[r2SCAN+rVV10] GaInPtCa2As3 (space group P-3m1), (01-15) face: vacuum work function = 3.9 eV
[r²SCAN] Ti3TaN4 (space group R-3m), (01-15) surface: vacuum work function = 3.4 eV
[r²SCAN] Nb8Zr (space group I4/mmm), (301) face: vacuum work function = 4.5 eV
[r²SCAN] Zn2Pt2Ir2WTi (space group P-4m2), (112) face: vacuum work function = 4.9 eV
[r²SCAN] Mo3Ta (space group P4/nmm), (214) face: vacuum work function = 4.0 eV
[r²SCAN] AlW2Nb2C3 (space group P6_3/mmc), (10-12) face: vacuum work function = 3.9 eV
[r²SCAN] GaAuMg (space group Pnma), (112) face: vacuum work function = 4.1 eV
[r²SCAN] Si13As9 (space group P2/m), (101) face: vacuum work function = 5.0 eV
[r²SCAN] W2TaSi5 (space group P4/mmm), (104) face: vacuum work function = 4.5 eV
[r²SCAN] Zr2AlN (space group P63/mmc), (10-11) surface: vacuum work function = 3.9 eV
[r²SCAN] AlRe2YC (space group Cmcm), (100) face: vacuum work function = 4.2 eV
[r2SCAN+U] ReMoO6 (space group Fm-3m), (110) face: vacuum work function = 7.0 eV
[r2SCAN+rVV10] Re2Os (space group P63/mmc), (10-10) surface: vacuum work function = 5.2 eV
[r²SCAN] Mg2YLa2 (space group I4/mmm), (001) face: vacuum work function = 2.8 eV
[r²SCAN] AlCr4B4 (space group Immm), (121) face: vacuum work function = 4.9 eV
[GGA-PBEsol] Ru2TaTi (space group Fm-3m), (111) face: vacuum work function = 3.8 eV